DFT results

## Fe1 Li1 O6 Pb2, (010)-cut slab, thickness ≈ 8 Å, indices referred to the ordered cell
BEEF-vdW results
remark: not the ground state
electronic density of states near the Fermi level (within about 0.2 eV): 0.214 states/eV per atom
spin polarisation near the Fermi level: 13.33 %
maximum site-projected spin moment: 3.060 Bohr magnetons

## F1 Ge1 Sr1, (11-20)-cut slab, thickness ≈ 8 Å, indices referred to the ordered cell
HSEsol results
valence band maximum below the vacuum level: 3.55 eV

## Nb2WMoC4 in P3m1
r²SCAN+SOC results
electronic density of states near the Fermi level (within about 0.2 eV): 0.430 states/eV per atom

## Ba8 Pt4 Sr1 in P-1, neutral barium vacancy (site 1 of 4), 26 atoms per supercell
DFT-r2SCAN results
electronic density of states near the Fermi level (within about 0.4 eV): 0.690 states/eV per atom

## Nb2 Ti3 in I4/mmm, (001) surface, 7.3 Å slab
DFT-r2SCAN results
γ_surf: 1.76 J/m²

## Cu2 In2 Mg1 S5 in Cm
DFT-r2SCAN results
V/N: 21.5 Å^3/atom

## MgLa2MoO6 in C2/m
PBEsol+DMFT results
maximum PM-phase persistent d-shell moment: 1.729 Bohr magnetons
largest instantaneous d-shell magnetic moment: 2.104 Bohr magnetons

## Au1 La2 Mg4 Ni1 in Amm2
vdW-DF3-opt1 results
electronic density of states near the Fermi level (within about 0.4 eV): 0.630 states/eV per atom